compound & space group & case & functional & remark & result \\
\hline
ZnInGaO$_4$ & #160 & substitutional Pt on the Ga site, 1×10²⁰ cm⁻³ of off-center platinum in the -1 charge state, ordered host model, no scattering by free electrons or holes, mean over crystal directions & r2SCAN + T-matrix and Boltzmann transport & this method missed its lab check on dopants that give free carriers; the defect's scattering is probably a little low; the real, disordered material conducts heat much less well & lattice thermal conductivity at 300 K (free paths limited by boundaries to 20 nm) 4.49 W/(m K); lattice thermal conductivity at 300 K (free paths limited by boundaries to 100 nm) 7.07 W/(m K); lattice thermal conductivity at 300 K (free paths limited by boundaries to 1000 nm) 11.3 W/(m K) \\
4H-SiC & P63mc & interstitial Co, 4H polytype, charge +1, 2 unpaired electrons, no free-carrier scattering, averaged over directions & PBEsol (partly with r2SCAN force constants) + T-matrix and Boltzmann transport & the same calculation in r2SCAN missed its lab check on dopants that give free carriers; the defect's scattering is probably a little low; leaves out scattering by the defect's spin or reorientation; rough, as it's largely extrapolated to long waves & lattice thermal conductivity at 300 K (1e21 defects/cm³) 71.0 W/(m K) \\
beta-Ga$_2$O$_3$ & - & substitutional K on the Ga site, Ga(oct) site, q = -2, N$_{def}$ = 1×10²⁶ m⁻³, no scattering by free electrons or holes, cell edges a > c > b & HSE06 (partly with r2SCAN force constants) + T-matrix and Boltzmann transport & the same calculation in r2SCAN missed its lab check on dopants that give free carriers; the defect's scattering is probably a little low & lattice thermal conductivity at 300 K (along a) 10.1 W/(m K); lattice thermal conductivity at 300 K (along b) 15.7 W/(m K); lattice thermal conductivity at 300 K (perpendicular to a and b) 13.6 W/(m K) \\
InN & - & substitutional As on the N site, with 1 × 10²⁰ cm⁻³ of charge-neutral defects & r2SCAN + T-matrix and Boltzmann transport & this method missed its lab check & lattice thermal conductivity at 300 K (perpendicular to c) 55.5 W/(m K); lattice thermal conductivity at 300 K (along c) 60.0 W/(m K) \\
c-In$_2$O$_3$ & - & substitutional Er on the In site, indium site of C2 point symmetry, charge q = +2, scattering from mobile carriers omitted, [defect] = 1 × 10²⁶ m⁻³ & HSE06 (partly with r2SCAN force constants) + T-matrix and Boltzmann transport & the same calculation in r2SCAN missed its lab check on dopants that give free carriers & lattice thermal conductivity at 300 K (with only the defect's mass change) 12.4 W/(m K) \\